r2SCAN+DMFT on the frontier bands at 600 K, paramagnetic predicts that MoLiO$_{3}$ in Cc (bands: r2scan, kelvin: 600) has a frontier-band DMFT gap in the paramagnetic phase of 0.0 eV and a persistent local magnetic moment (frontier-band DMFT) of 0.50 μ_B.
r2SCAN+DMFT on the frontier bands at 600 K, paramagnetic predicts that VP$_{2}$O$_{7}$ in P2$_{1}$ has a frontier-band DMFT gap in the paramagnetic phase of 3.1 eV and a persistent local magnetic moment (frontier-band DMFT) of 1 μ_B.
r2SCAN+DMFT on the frontier bands at 600 K, paramagnetic gives Cr$_{2}$Ca$_{3}$O$_{7}$ in Cmc2$_{1}$ (bands: r2scan, kelvin: 600) a frontier-band DMFT gap in the paramagnetic phase of 1.2 eV and a persistent local magnetic moment (frontier-band DMFT) of 2 μ_B.